Computed values

* amorphous SiO2 with 4.1 OH per nm², band of the O-H stretch of hydrogen-bonded OH bonded to Si (the lower in wavenumber of 2 such; one mode per cell), 1.5 nm² cell: r2SCAN+rVV10 (remark: such values missed their lab check in r2SCAN+rVV10; one small patch, and a learned potential made the glass; rough for a hydrogen-bonded group) anharmonic wavenumber estimated from a Morse potential 3196 cm⁻¹
* β-Si$_{3}$N$_{4}$(0001) with 6.0 NH$_{2}$/nm² and 6.0 NH/nm², band of the N-H stretch of weakly hydrogen-bonded NH bonded to two Si (one mode per cell) at the reacting site after the step N-H* + MoF6 → N-MoF5* + HF, 1.5 nm² cell: r2SCAN+rVV10 (remark: such values missed their lab check in r2SCAN+rVV10; the product may have lower forms; rough for a hydrogen-bonded group) anharmonic wavenumber estimated from a Morse potential 3288 cm⁻¹